Within BEEF-vdW, a nanosheet of monoclinic Hf₂ZrSnS₈ in C2/m (layer count 2) is found to have a hole effective mass mh* harmonically averaged over directions of 0.377 m_e.
Within GGA-PBEsol, monoclinic Cs₂KRbTe₆ in Cm is found to have a hole effective mass mh* harmonically averaged over directions of 0.517 m_e and an enthalpy of mixing ΔH_mix from the Cmc21 end members CsRbTe₃ and CsKTe₃ of 0.463 meV/atom.
Within r2SCAN+D3(BJ)-ATM, Cd4HgTe5 in I-4m2 is found to have a hole effective mass mh* harmonically averaged over directions of 0.162 m_e.
monoclinic Mg₃La₃Cu₃As₂P₄ in Cm was studied in GGA-PBEsol, where its hole effective mass mh* harmonically averaged over directions equals 0.354 m_e and its enthalpy of mixing ΔH_mix from the P3m1 end members MgLaCuP₂ and MgLaCuAs₂ equals 1.787 meV/atom.
Within BLYP+D3(BJ), monoclinic Bi₄S₃O₃ in Cc is found to have a hole effective mass mh* harmonically averaged over directions of 0.982 m_e.
A nanosheet of monoclinic InSbS in C2/m (1-layer) was studied in r2SCAN+D4, where its hole effective mass mh* harmonically averaged over directions equals 1.056 m_e.
MgAg2SiTe2S2 in C2 was studied in mTASK (remark: doubtful), where its hole effective mass mh* harmonically averaged over directions equals 1.154 m_e.
Within r2SCAN+D3(BJ), triclinic BiSb₃P₄S₄ in P1 is found to have a hole effective mass mh* harmonically averaged over directions of 0.393 m_e.
Within r2SCAN+SOC, tetragonal Ag₂HgBr₄ in I-42m is found to have a hole effective mass mh* harmonically averaged over directions of 0.757 m_e.
triclinic SiAsS in P-1 was studied in DFT-LDA, where its hole effective mass mh* harmonically averaged over directions equals 1.227 m_e.
orthorhombic HRhS₂ in Pmn2₁ was studied in TPSS, where its hole effective mass mh* harmonically averaged over directions equals 0.918 m_e.
A nanosheet of monoclinic W₄MoS₆Te₄ in Cm (layer count 2) was studied in rVV10, where its hole effective mass mh* harmonically averaged over directions equals 2.050 m_e.